First-principles data

At the r²SCAN+rVV10 level, Mo5Si3(100) (I4/mcm) on ZnAl2S4(100) (Fd-3m) shows an interface dipole of -1.45 eV.
At the r²SCAN+rVV10 level, Cl8 Os1 Zn2 (P-1) shows a mean electron effective mass of 13.00 electron masses.
At the HSE06 with spin–orbit coupling level, YZnPO (R-3m) shows a undoped Seebeck coefficient (900 K) of 36 μV/K.
According to r²SCAN+rVV10, ordered Mg0.5Hg0.5Se (Cm) has a rms displacement along one axis at 298 K (Mg) of 0.128 Å, a rms displacement along one axis at 298 K (Hg) of 0.159 Å and a rms displacement along one axis at 298 K (Se) of 0.116 Å.
At the r2SCAN level, LaRhIrO6 (P-31c) shows a field gradient Vzz (Rh) of -0.42 ×10²¹ V/m².
According to r2SCAN, InAlP2(001) covered by Mo2B has an interface energy of 1.20 J/m².
At the r²SCAN with HSE06 band edges level, V on Zr's site in K2ZrSi3O9 (P63/m) shows a zero phonon line (hole capture at charge -1) of 3.93 eV, a relaxation energy (hole capture at charge -1) of 1.12 eV, a mean phonon energy (hole capture at charge -1) of 92 meV, a lower bound on the Huang Rhys factor (hole capture at charge -1) of 12.2, a classical barrier to nonradiative capture (hole capture at charge -1) of 1.77 eV and an emission peak if radiative (hole capture at charge -1) of 2.82 eV.
At the r²SCAN+rVV10 level, Cu3NbSe4(110) (P-43m) on PtO2(100) (Pnnm) shows a work of separation of 1.08 J/m² and an interface dipole of -0.22 eV.
At the r²SCAN+U level, O6 Ta1 Ti1 V2 (P1) shows a rms displacement along one axis at 0 K (Ti) of 0.039 Å, a rms displacement along one axis at 0 K (Ta) of 0.027 Å, a rms displacement along one axis at 0 K (V) of 0.039 Å and a rms displacement along one axis at 0 K (O) of 0.053 Å.
At the r2SCAN level, amorphous iron-tungsten-boron (67 at.% Fe, 13 at.% W and 20 at.% B) (remark: a learned potential made the glass) shows a Young's modulus of 168.129 GPa.
At the r2SCAN level, B1 Mg2 O5 Sc1 (Pbam) shows a hole polaron binding of 489 meV.
At the r2SCAN level, the 189Os Mössbauer parameters of osmium disilicide (OsSi2) (C2/m) shows an isomer shift against a source of ¹⁸⁹Ir (Os) of 0.19 mm/s, a quadrupole coupling (Os) of -19.91 mm/s, a field gradient Vzz (Os) of -28.0 ×10²¹ V/m² and a field gradient's asymmetry (Os) of 0.93.